Computed values

formula	symmetry	system	functional	remark	result
amorphous oxide with a metal composition of In:Ga:Zn = 1:1:4	-	O atom (bonded to 1 Ga and 2 Zn; 2.65 Å from the defect) at interstitial H (charge -1; as a hydroxyl; nearest metals Zn at 2.4 Å, Zn at 2.5 Å, Ga at 2.5 Å, Ga at 2.8 Å and In at 3.2 Å)	LAK on r²SCAN geometries	such values missed their lab check; a learned potential made the glass; it may ionize in a larger cell; metals trap two of the electrons, and in HSE06 such forms are almost never as stable as charge +1; includes a lasting rearrangement of the glass	quadrupole coupling C_Q of ¹⁷O -3.50 MHz
excess fluorine atom in a-Ti$_{37}$Al$_{27}$C$_{36}$	-	in one cell, at the most stable site, with nearby atoms Ti 2.06, Ti 2.16, Ti 2.22, Ti 2.31 Å away, without zero-point energy	RPBE on rescaled r²SCAN geometries	not checked against measurements; the glass itself settled at a site, which makes this unsure; a site's energy may be too low, if the glass itself settled; a most stable site has a host atom moved to another place, and a lower one may have been missed; a learned potential made the glass	solution energy at the most stable site (per atom, from F2 gas) -2.94 eV
the gas-phase reaction WF6 + Si(OCH3)(OSiH3)3 → W(OSi(OSiH3)3)F5 + CH3F	-	second reactant: a molecular model of a methoxy group; surface modeled: silica	PW6B95-D3(BJ)//ωB97X-D3(BJ)	not checked against measurements	reaction enthalpy at 298 K -26.9 kJ/mol
MeOH adsorbed on Si(111), with one Cl on each top Si atom	-	coverage 0.87 per nm², intact	r²SCAN+rVV10	-	deformation energy of the surface 0.00 eV; deformation energy of the adsorbate 0.00 eV; interaction energy of the deformed adsorbate and surface -0.22 eV; nonlocal dispersion term of the adsorption energy -0.11 eV; zero-point energy change on adsorption 0.02 eV; highest harmonic wavenumber of the adsorbate 3796 cm-1
intermediate in the gas-phase ligand metathesis SiBr$_{4}$ + AlH$_{3}$ → SiHBr$_{3}$ + AlH$_{2}$Br	-	singlet, with both the old and the new bonds	ωB97X-D3(BJ)	-	entropy at 298 K and 1 bar relative to the separated reactants -134.2 J/(mol K); Si-Al distance (additional bond between the two reactants) 2.91 Å; Si-Al Mayer bond order (additional bond between the two reactants) 0.17; total Hirshfeld charge on the first reactant's atoms 0.02 e
gaseous W(OH)2Cl2	-	-	ωB97X-D3(BJ)	-	dipole moment 1.54 D
α-cristobalite SiO2(101) with 4.9 single silanols per nm²	-	surface O atom (bonded to H and Si, and to Hf of the adsorbate; level with the adsorbate-free surface's top heavy atom) beside the adsorbed product of the step O-Hf(NEtMe)3* + MeOH → O-Hf(NEtMe)2(OMe)* + HNEtMe (earlier: Hf(NEtMe)4 binds at O-H and loses NEtMe as HNEtMe), coverage 0.61 per nm²	r²SCAN ΔSCF on r²SCAN+rVV10 geometries	its lab check passed, but had no case like this; the product may have lower forms	core-level O 1s binding energy (from the vacuum level of the adsorbate-free surface, calibrated to one measured line) 538.87 eV; core-level O 1s binding-energy shift (relative to the substrate's own line) 0.89 eV; initial-state part of the O 1s shift (relative to the substrate's own line) 0.75 eV; final-state (screening) part of the O 1s shift (relative to the substrate's own line) 0.14 eV
amorphous InGaZnO4 of low density (5.53 g/cm³)	-	O atom (bonded to 3 In; 2.65 Å from the defect) at an O vacancy (charge 0; the missing O was bonded to 2 In and 1 Ga; nearest metals In at 1.5 Å, Ga at 1.7 Å, In at 2.5 Å, Zn at 3.2 Å and In at 3.5 Å)	HSE06 on r²SCAN geometries	such values missed their lab check; a learned potential made the glass	quadrupole coupling C_Q of ¹⁷O 5.91 MHz
otherwise H-covered 4H-SiC(000-1)	-	reaction H(g) + CH3* → CH4(g) (abstraction by a radical) at a surface C atom, a neighbouring C bears H, 0.98 nm² cell	RPBE//r²SCAN+rVV10	r2SCAN+rVV10 missed its lab check on barriers	activation barrier (from the adsorbed state) 0.96 eV; transition-state energy (relative to the separated reactants) 0.99 eV; reverse barrier (from the adsorbed products) 2.36 eV; overall barrier (largest rise from any state to a later one, desorption included) 0.99 eV
elementary step Al(C$_{2}$H$_{5}$)$_{2}$F* → Al(C$_{2}$H$_{5}$)F* + C$_{2}$H$_{5}$* on IrAl(110) with mixed Al/Ir termination	-	-	harmonic transition-state theory on RPBE//rev-vdW-DF2	-	log10 of the forward rate constant in s⁻¹ (200 °C) 11.9; log10 of the forward rate constant in s⁻¹ (300 °C) 12.1; log10 of the forward rate constant in s⁻¹ (400 °C) 12.2; log10 of the backward rate constant in s⁻¹ (300 °C, per site at unit coverages) 7.1; log10 of the reaction probability per collision from the gas (300 °C) -0.1
clean Ru(0001)	-	surface Ru atom (bonded to 9 Ru, and to Ti and Br of the adsorbate; level with the adsorbate-free surface's top heavy atom; one of 4 alike) beside intact adsorbed TiBr4, coverage 0.99 per nm²	r²SCAN+rVV10	partly dissociated, with a bond stretched by over 18%	shortest bond length Ru-Ru 2.58 Å; longest bond length Ru-Ru 2.82 Å; bond length Ru-Ti (to the adsorbate) 2.39 Å; bond length Ru-Br (to the adsorbate) 2.63 Å
gaseous Pd(allyl)F	-	name: (allyl)fluoropalladium	ωB97M-V without VV10//ωB97X-D3(BJ)	not checked against measurements	mean static electronic polarizability 9.68 Å³
free pair of neutral nitrogen and potassium atoms	-	lowest electronic state found, head-on collision, by centre-of-mass energy	scalar-relativistic LDA	not checked against measurements	distance of closest approach (at 1 eV) 1.585 Å; distance of closest approach (at 3 eV) 1.374 Å; distance of closest approach (at 10 eV) 1.142 Å; distance of closest approach (at 30 eV) 0.945 Å; distance of closest approach (at 100 eV) 0.736 Å; distance of closest approach (at 300 eV) 0.539 Å
gas-phase reaction [Ti(NH2)4]2 → 2 Ti(NH2)4	-	-	a collision-limit estimate on PBE0-D3(BJ)	not checked against measurements	log10 of an upper bound on the high-pressure rate constant in s⁻¹ (200 °C) 10.6; log10 of an upper bound on the high-pressure rate constant in s⁻¹ (300 °C) 12.5
an adlayer of N(CH3)2 on Mo(321)	-	1.11 nm² cell	rev-vdW-DF2	-	work function (3.6 per nm²) 3.26 eV; mean Bader charge per adsorbate (3.6 per nm²) -0.52 e; work function (4.5 per nm²) 3.07 eV; mean Bader charge per adsorbate (4.5 per nm²) -0.52 e; work function (5.4 per nm²) 3.00 eV; mean Bader charge per adsorbate (5.4 per nm²) -0.54 e
homonuclear pair of neutral tellurium atoms in isolation	-	lowest electronic state found, relative to the separate atoms	scalar-relativistic r²SCAN	not checked against measurements	interaction energy (1.4 Å apart) 62.24 eV; interaction energy (1.5 Å apart) 42.02 eV; interaction energy (1.6 Å apart) 27.85 eV; interaction energy (1.8 Å apart) 10.72 eV; interaction energy (2 Å apart) 2.325 eV; interaction energy (2.2 Å apart) -1.472 eV
Ir(CO)$_{2}$ on Ir(111)	-	-	RPBE//rev-vdW-DF2	the same calculation in rev-vdW-DF2 missed its lab check	formation energy (against Ir(s), CH4(g), H2O(g) and H2(g)) 3.26 eV
LaF$_{3}$(0001) facet	-	reaction La* + 3 F* + 3 C2H6(g) → La vacancy + La(C2H5)3(g) + 3 HF(g) at a top La atom (originally bonded to 9 F), 1.33 nm² cell	ωB97M-V//r²SCAN+rVV10	r2SCAN+rVV10 missed its lab check on which materials etch	overall reaction energy per atom removed 14.86 eV
4-layer stack of H-MoTe2 in AbA BcB CbC AcA stacking	-	sites lettered from the bottom, anions in capitals	optB86b-vdW	not checked against measurements	mean electrostatic potential at layer 2's atoms minus layer 1's (from the bottom) -44.2 mV; mean electrostatic potential at layer 3's atoms minus layer 2's (from the bottom) 0.0 mV; mean electrostatic potential at layer 4's atoms minus layer 3's (from the bottom) 44.2 mV
short-circuited Pt/PbTiO$_{3}$/Pt heterostructure (tetragonal P4mm film, all layers (001)-oriented)	-	17 cation planes thick, ending in TiO2, fcc Pt strained to fit the film, abrupt single-domain model, with Hf in place of all the outermost cations at its top interface, at the top electrode	LDA on r²SCAN+rVV10 geometries	the same calculation in r2SCAN+rVV10 missed its lab check; a band edge may be pinned at the Fermi level; includes any change in the interface's bonding	change in the electron barrier on polarization switching (pointing away from the electrode minus toward it) -0.99 eV
aqueous ligand substitution [NbOF$_{2}$(OH)$_{2}$(H$_{2}$O)]⁻ + HF → [NbOF$_{3}$(OH)(H$_{2}$O)]⁻ + H$_{2}$O	-	-	DLPNO-CCSD(T)/CBS//B3LYP-D4 plus ωB97M-V/SMD solvation with no outer waters	not checked against measurements, and ωB97M-V/SMD's mean absolute error on binding constants is 8.1 log units	log10 of the equilibrium constant at 25 °C 10.3
aqueous species Pd(OH)$_{2}$(H$_{2}$O)$_{4}$²⁺	-	octahedral, singlet	ωB97M-V/SMD//B3LYP-D4 with no outer waters	-	lowest Wiberg bond order from Pd to hydroxide 0.66; highest Wiberg bond order from Pd to hydroxide 0.67; lowest Wiberg bond order from Pd to water 0.23; highest Wiberg bond order from Pd to water 0.36
F atom loss from gas-phase ClOF⁻ to give ClO⁻	-	-	ωB97M-V//ωB97X-D3(BJ)	not checked against measurements	dissociation energy at 0 K 2.32 eV
Ti(NH)I on the N/Ti-terminated (100) surface of TiN	-	-	rev-vdW-DF2	-	N-H bond length within the adsorbate 1.02 Å
the 180° domain wall on (10-10) in wurtzite GaN	-	the zigzag inversion boundary IDB*, at +5% biaxial strain across the polar axis	r²SCAN+rVV10	-	mean bond length of Ga (inside a domain) 1.995 Å; mean bond length of Ga (at the wall) 1.994 Å; mean bond length of Ga (at the moving wall's transition state) 2.012 Å
cubic FeAl	Pm$\bar{3}$m, cubic	(110) antiphase boundary, with a shift of 1/2[1-11]	PBEsol on r²SCAN geometries	the same calculation in r2SCAN missed its lab check	fault energy 254 mJ/m²
baddeleyite-type HfO$_{2}$	-	arsenic substitutional on hafnium, charge -1	DFT (r2SCAN)	such values missed their lab check	initial-state O 1s binding-energy shift from the perfect crystal (one atom 1.8 Å from the defect's centre, the lower in value of 2 sorts there) 0.40 eV; initial-state O 1s binding-energy shift from the perfect crystal (one atom 1.8 Å from the defect's centre, the higher in value of 2 sorts there) 0.51 eV; initial-state O 1s binding-energy shift from the perfect crystal (one atom 1.9 Å from the defect's centre) 0.51 eV; initial-state O 1s binding-energy shift from the perfect crystal (one atom 2.6 Å from the defect's centre, the 3rd highest in value of 3 sorts there) -0.78 eV; initial-state O 1s binding-energy shift from the perfect crystal (one atom 2.6 Å from the defect's centre, the 2nd highest in value of 3 sorts there) -0.67 eV; initial-state O 1s binding-energy shift from the perfect crystal (one atom 2.6 Å from the defect's centre, the highest in value of 3 sorts there) -0.60 eV
amorphous oxide with a metal composition of In:Ga:Zn = 3:1:1	-	In atom (bonded to 5 O at 2.09 to 2.21 Å), defect-free, quenched sample 1	DFT (r2SCAN)	such values missed their lab check, which had only other elements; a learned potential made the glass	quadrupole coupling C_Q of ¹¹⁵In -89 MHz; field-gradient asymmetry η 0.32
SiGe:P (F-43m, N_P = 8.7×10²⁰ cm⁻³, 3.7% of Ge sites)	-	ordered alloy, periodic array of neutral dopants, at the undoped r2SCAN lattice, no spin-orbit coupling	LAK on r²SCAN geometries	not checked against measurements	number of free electrons per dopant 1
gaseous Mo(OH)2	-	name: dihydroxomolybdenum	ωB97M-V//ωB97X-D3(BJ)	-	ground-state spin multiplicity 5
wurtzite Al$_{0.75}$Sc$_{0.25}$N with 6.25% Zn on the cation sublattice compensated by V_N on 2.08% of N sites	-	stress-free, one quasi-random Al33Sc12Zn3N47 cell, lowest unconstrained path found for polarization reversal in 48 formula units	HSE06 on r²SCAN+rVV10 geometries	not checked against measurements	switching barrier 71.9 meV per formula unit
c-BN	-	hydrogen at an interstitial site adjacent to a boron-site vacancy, charge -2, atom: N with 1 H at 1.05 Å and 3 B at 1.54 Å, 1.1 Å from the defect	HSE06 ΔSCF on r²SCAN geometries	such values missed their lab check	core-level N 1s binding-energy shift (relative to the perfect crystal) -1.32 eV